{"compound": "MgRhTe", "space_group": "F-43m", "method": "r2SCAN+rVV10", "D_calc [g/cc]": 7.11, "cohesive energy (E_coh) [eV/atom]": 3.97, "DOS at E_F [per eV per atom]": 0.48}
{"compound": "ErWB4", "space_group": "P6/mmm", "method": "DFT-r2SCAN", "D_calc [g/cc]": 11.08, "energy relative to competing phases [meV atom⁻¹]": 129, "DOS at E_F [per eV per atom]": 0.24}
{"compound": "LiAgTe", "space_group": "F-43m", "method": "r2SCAN+rVV10", "D_calc [g/cc]": 5.70, "energy relative to competing phases [meV atom⁻¹]": 25, "cohesive energy (E_coh) [eV/atom]": 3.04}
{"compound": "Sr4Sn2Se9", "space_group": "Pbam", "experiment": "density 5.2 g/cm³ (orthorhombic, 200 K, calculated from X-ray cell)", "method": "r2SCAN+rVV10", "D_calc [g/cc]": 5.18, "energy relative to competing phases [meV atom⁻¹]": 4, "cohesive energy (E_coh) [eV/atom]": 4.07}
{"compound": "Na2AgPS4", "space_group": "I-42m", "method": "DFT-r2SCAN", "D_calc [g/cc]": 3.14, "energy relative to competing phases [meV atom⁻¹]": 30, "cohesive energy (E_coh) [eV/atom]": 3.29}
{"compound": "BeGaBO4", "space_group": "I-4", "method": "DFT-r2SCAN", "D_calc [g/cc]": 4.23, "energy relative to competing phases [meV atom⁻¹]": 146, "cohesive energy (E_coh) [eV/atom]": 5.83}
{"compound": "LiZr3N4", "space_group": "Pm-3m", "method": "DFT-r2SCAN", "D_calc [g/cc]": 6.10, "energy relative to competing phases [meV atom⁻¹]": 43, "cohesive energy (E_coh) [eV/atom]": 6.46, "DOS at E_F [per eV per atom]": 0.13}
{"compound": "Tb2NiZnGe2H4", "space_group": "P-6m2", "method": "DFT-r2SCAN", "D_calc [g/cc]": 8.08, "DOS at E_F [per eV per atom]": 0.018}
{"compound": "K3NaTa4O12", "space_group": "Im-3m", "method": "DFT-r2SCAN", "D_calc [g/cc]": 6.96, "energy relative to competing phases [meV atom⁻¹]": 7, "cohesive energy (E_coh) [eV/atom]": 6.39}
{"compound": "Cu2SeS", "space_group": "P4/nmm", "method": "DFT-r2SCAN", "D_calc [g/cc]": 5.30, "energy relative to competing phases [meV atom⁻¹]": 126, "cohesive energy (E_coh) [eV/atom]": 3.44, "DOS at E_F [per eV per atom]": 0.79}
{"compound": "InC3Te", "space_group": "R-3m", "method": "rev-vdW-DF2", "D_calc [g/cc]": 4.55, "energy relative to competing phases [meV atom⁻¹]": 16}
{"compound": "CoNiPt", "space_group": "Cmcm", "method": "DFT-r2SCAN", "D_calc [g/cc]": 13.87, "energy relative to competing phases [meV atom⁻¹]": 38, "cohesive energy (E_coh) [eV/atom]": 5.10, "DOS at E_F [per eV per atom]": 0.92}